{"formula": "N_O near the Al2O3/Al0.25Ga0.75N(0001) interface", "case": "1.0 Å into the amorphous Al2O3 from interface 1, the Ga face, (0001), of Al0.25Ga0.75N against Al2O3, at a site bonded to 2 Al + 1 Ga, Fermi level at the VBM of Al0.25Ga0.75N, against N2 molecules and O2 molecules", "xc": "hybrid DFT (HSE06)", "remark": "one site in one model; a nearby site is lower; a lower state of another sort isn't counted; includes a wider rearrangement of the stack; not converged with the cell's size; not checked against measurements", "E_f (q = +3) [eV]": 1.66}
{"formula": "substitutional N on the O site in amorphous Ga-Zn-O (Ga:Zn = 2:1)", "case": "O site, d(O–Ga) = 1.83, 1.84 Å and d(O–Zn) = 2.02 Å in the pristine structure, EF = E_CBM, chemical potentials from ½N2 and ½O2", "xc": "hybrid DFT (HSE06)", "remark": "a learned potential made the glass; not checked against measurements, and a related check on crystals missed; a single hole may be bound too weakly; one site in one model", "E_f (q = 0) [eV]": 4.58}
{"formula": "SiH3SiH2SiH2 on the Si-terminated PtSi(011) surface (axes b < a < c) with a precoverage of 5.1 F per nm²", "case": "cell cross-section 1.58 nm^2", "xc": "r2SCAN+rVV10//rev-vdW-DF2", "remark": "the same calculation in rev-vdW-DF2 missed its lab check on clean surfaces", "ΔE_form (ref. SiH4(g) and H2(g)) [eV]": -0.47, "adsorption energy penalty vs. the clean surface (positive = weaker binding) [eV]": 0.73}
{"formula": "Ru(cyclo[CH2CHCHCHCHCH])(CO)3 adsorbed on Al/Ru-terminated RuAl(110)", "xc": "optB88-vdW//rev-vdW-DF2", "remark": "the same calculation in rev-vdW-DF2 missed its lab check; a ligand is bound by another atom than usual", "E_f (vs. Ru(s), CH4(g), H2O(g), H2(g)) [eV]": 8.53}
{"formula": "cyclo-CCCCHCHCH adsorption structure on Ti5Si3(0001) with Si/Ti surface termination", "xc": "r2SCAN+rVV10//rev-vdW-DF2", "remark": "the same calculation in rev-vdW-DF2 missed its lab check; run without spin, with rev-vdW-DF2's change with spin added; the program warned about an electronic state", "ΔE_form (ref. CH4(g) and H2(g)) [eV]": 6.29}
{"formula": "cyclo[CCHCHCHCH] adsorbed on Al/Ir-terminated IrAl(110) precovered with 4.9 AlCl per nm²", "case": "cell cross-section 1.02 nm^2", "xc": "optB88-vdW//rev-vdW-DF2", "remark": "the same calculation in rev-vdW-DF2 missed its lab check on clean surfaces; the layer rearranges into a higher form than its reference, and a lower one may exist", "ΔE_form (ref. CH4(g) and H2(g)) [eV]": 6.24, "adsorption energy penalty vs. the clean surface (positive = weaker binding) [eV]": 0.47}
{"formula": "interstitial hydrogen near the GeO2/Ge(110) heterointerface", "case": "1.3 Å into the amorphous GeO2 from interface 2, bonded to 1 O at charge +1, bonded to 1 O at charge -1, Fermi level at the VBM of Ge, against H2 molecules", "xc": "DFT (r2SCAN)", "remark": "one site in one model; not checked against measurements", "E_f (q = +1) [eV]": 0.09}
{"formula": "chemisorbed O atom on cyclopentadienyl-modified Ir(111) (1.2 ligands/nm²)", "case": "cell cross-section 1.61 nm^2", "xc": "r2SCAN+rVV10//rev-vdW-DF2", "remark": "the same calculation in rev-vdW-DF2 missed its lab check on clean surfaces", "ΔE_form (ref. H2O(g) and H2(g)) [eV]": 0.46}
{"formula": "N_O defect near the interface between amorphous Al2O3 and the amorphous In3GaZn2O8 beneath it", "case": "0.1 Å into the amorphous In3GaZn2O8 from interface 1, at a site bonded to 1 Al + 1 Ga + 1 In, Fermi level at the VBM of amorphous In3GaZn2O8, against N2 molecules and O2 molecules", "xc": "HISS", "remark": "one site in one model; includes a wider rearrangement of the stack; its depth differs with its charge; not checked against measurements", "E_f (q = +2) [eV]": -0.07}
{"formula": "Ti(N(CH3)2)3Cp adsorbed on N/Ti-terminated TiN(100)", "xc": "rev-vdW-DF2", "remark": "this method missed its lab check", "formation energy relative to gas-phase Ti(N(CH3)2)3Cp [eV]": -1.04}
{"formula": "Ni(CH2CHCH)Cp adsorbed on Ni/Si-terminated NiSi(010) (axes b < a < c)", "xc": "RPBE//rev-vdW-DF2", "remark": "the same calculation in rev-vdW-DF2 missed its lab check; an adsorbate's ring lies on the surface, and has nearly left its metal", "formation energy relative to Ni(s), CH4(g) and H2(g) [eV]": 9.77}
{"formula": "SiI2CH3 adsorbate on a Mo/Si-terminated (110) slab of tetragonal MoSi2", "xc": "rev-vdW-DF2", "remark": "this method missed its lab check", "formation energy referenced to gas-phase CH4, SiH4, HI and H2 [eV]": -3.82}